| compound | space group | system | method | remark | result |
|---|---|---|---|---|---|
| N + Sb system (two neutral atoms in free space) | - | lowest electronic state found, classical scattering by the repulsive part of the potential, Sb striking N at rest, by laboratory energy | scalar-relativistic r²SCAN | not checked against measurements | S$_n$ at 969 eV 546 eV Å²; S$_n$ at 2908 eV 938 eV Å²; S$_n$ at 9693 eV 1520 eV Å²; S$_n$ at 29078 eV 2010 eV Å² |
| pre-reactive complex for gas-phase ligand exchange between Ga(CH$_3$)$_3$ and AlH(CH$_3$)$_2$ to form GaH(CH$_3$)$_2$ and Al(CH$_3$)$_3$ | - | singlet | r²SCAN-D4//ωB97X-D3(BJ) | not checked against measurements | enthalpy relative to the separated reactants at 298 K -72.8 kJ/mol |
| gaseous ReF4⁻ | - | triplet, anion of: rhenium tetrafluoride | PBE0-D3(BJ)//ωB97X-D3(BJ) | the singlet is spin-contaminated, so the true gap may differ much; a ground state's spin is unsure | S–T gap E$_{singlet}$ − E$_{triplet}$ (without ZPVE) 0.32 eV |
| clean Al$_{0.5}$Ga$_{0.5}$N (10-10) | - | reaction NH3(g) → NH2* + H* (dissociative adsorption; NH2 goes to the Ga atom and H to the N atom) at two bonded surface atoms (bare Ga and bare N), 1.27 nm² cell | r²SCAN+rVV10 | one random arrangement of the alloy; the adsorbed state is at another site | zero-point energy correction to the activation energy from the adsorbed state -0.15 eV; zero-point vibrational energy (ZPVE) correction to the adsorption energy of the reactant before it reacts 0.12 eV |
| gaseous HI | - | name: hydrogen iodide | B2GP-PLYP-D3(BJ)//ωB97X-D3(BJ) | - | IP_vert 10.20 eV |
| C$_2$H$_5$* → CH$_3$CH* + H* on the N-terminated ε-TaN(10-11) surface | - | - | optB88-vdW//rev-vdW-DF2 | not checked against measurements | reaction energy with each species adsorbed separately -0.53 eV |
| clean W(110) | - | reaction Hf(MeCp)2Me(OMe) → Hf(MeCp)2(OMe)* + Me* (Hf(MeCp)2Me(OMe) = methoxo(methyl)bis(methylcyclopentadienyl)hafnium) at a full inhibitor layer of bis(dimethylamino)dimethylsilane (bound by SiMe2(NMe2)2 → SiC4H12N* + C2H6N*; 1.3 per nm²), 1.48 nm² cell | rev-vdW-DF2//r²SCAN+rVV10 | not checked against measurements; a product has no bond to the surface, and might desorb; the inhibitors move aside, over an unknown barrier | reaction energy to the adsorbed products, relative to the separated reactants 0.77 eV |
| one W atom on free-standing single-layer h-BN with one missing B atom, under 4% biaxial tensile strain | - | - | rev-vdW-DF2 on r²SCAN+rVV10 geometries | not checked against measurements; assumes that the spin changes freely; leaving the opening costs more | barrier to cross the sheet from its landing position 0.44 eV |
| elementary step SiO* → O* + Si* on the Al-terminated (110) surface of γ-phase TiAl | - | - | RPBE//rev-vdW-DF2 | the saddle has no imaginary mode on a rigid slab | activation barrier relative to the adsorbed reactant 0.03 eV; E$_a$,app (from the gas-phase reactant) -2.25 eV |
| the aqueous cleavage of the Si-N bond of Si(NH2)2F-NHSiH3 (a cluster model of silicon nitride) by F⁻ | - | 4 further explicit waters, etchant at 1 mol/L, associative path | r²SCAN-D4/SMD//B3LYP-D4 | this method missed its lab check; the change with temperature is unreliable; probably overstates the barrier, as another protonated group would leave first; ωB97M-V's Si-N barriers are far below those from measured etch rates | log10 k (Eyring, per bond, k in s⁻¹, 80 °C, 1 M etchant) 1.9 |
| Si(111), with one H on each top Si atom, then modified (H replaced by F: 2.6 per nm²) | - | recoil ejection of F from the surface, kick along the outward normal to the F atom, which has 1 F-Si bond to the surface and is outermost, 1.15 nm² cell at 0 K | r²SCAN molecular dynamics | this method missed its lab check on differences between elements' cohesive energies | recoil energy threshold 6.53 eV; recoil threshold in units of the frozen-atom removal energy 1.12 |
| a-InGaZnO (In:Ga:Zn = 1:3:2) | - | O atom (bonded to 3 In and 1 Ga; 3.64 Å from the defect) at interstitial H (charge +1; as a hydroxyl; nearest metals Zn at 2.5 Å, In at 2.7 Å, Zn at 2.8 Å, Ga at 3.0 Å and Zn at 3.0 Å) | r2SCAN meta-GGA | not checked against measurements; a learned potential made the glass; without the cell's charged background, about 0.2 eV higher per unit of positive charge; with the core hole its sign may differ | initial-state chemical shift of the O 1s binding energy from its mean in the defect-free film 0.15 eV; O 1s BE shift (initial state only, same atom, defective minus pristine) 0.43 eV |
| InGaZnO$_4$ (IGZO) | P2/m, no. 10 | H$_{\mathrm{i}}$–O$_{\mathrm{i}}$ complex, with its cations ordered, net spin 1 μB at charge +2 and 0 μB at charge +1, in a metastable form at charge +1 | HISS + one-dimensional multiphonon theory with HSE06 coupling | the pair isn't bound at some charges; one vibration describes it poorly; such values missed their lab check badly, and real capture can be far faster | hole capture cross section by direct multiphonon emission at 300 K for the defect in charge state +1 2.4e-20 cm² |
| O$_2$ interstitial in amorphous In-Zn oxide with a cation ratio of In:Zn = 1:2 | - | at a site beside a void where it rests at charge 0 as a triplet O2 molecule, with O bonded to no metal, and O bonded to no metal | HSE06 hybrid DFT | a learned potential made the glass; not checked against measurements, and a related check on crystals missed; one site in one model | (0/-2) defect level below the bottom of the conduction band 0.63 eV; (0/-1) defect level below the bottom of the conduction band 0.54 eV; (-1/-2) defect level below the bottom of the conduction band 0.72 eV |
| Re adatom on freestanding h-BN monolayer with a one-ring, six-atom pore, 6 rim atoms each bonded to one H | - | - | r²SCAN+rVV10 | this method missed its lab check; the path didn't fully converge | energy at the through-sheet saddle point with respect to bulk rhenium 7.74 eV; E$_{TS}$ for penetration vs. adatom on the pristine sheet 0.01 eV |
| low-cristobalite SiO$_2$(101) carrying 4.9 single (Q³) SiOH groups per 100 Å² | - | reaction O-SiH(NMe2)2* + NH2 → O-Si(NMe2)2* + NH3 (hydrogen abstraction by a radical; following O-H* + SiH(NMe2)3 → O-SiH(NMe2)2* + HNMe2; the grafted Si is bonded to one O of the surface), 1.63 nm² cell | transition-state theory on HSE06-D3(BJ)//r²SCAN+rVV10 with a CCSD(T) cluster correction | not checked against measurements; depends by tenths of an eV on whether the radical is hydrogen-bonded; depends on whether the radical takes a hydrogen bond | decadic logarithm of the rate of passage over the barrier (s⁻¹ per empty site) starting from gas at 1 Torr and 100 °C 2.4; decadic logarithm of the rate of passage over the barrier (s⁻¹ per empty site) starting from gas at 1 Torr and 200 °C 2.4; decadic logarithm of the rate of passage over the barrier (s⁻¹ per empty site) starting from gas at 1 Torr and 300 °C 2.4; decadic logarithm of the rate of passage over the barrier (s⁻¹ per empty site) starting from gas at 1 Torr and 400 °C 2.4; log10 k for the surface reaction of the adsorbed reactant (k in s⁻¹, 100 °C) 9.8; log10 k for the surface reaction of the adsorbed reactant (k in s⁻¹, 200 °C) 10.3 |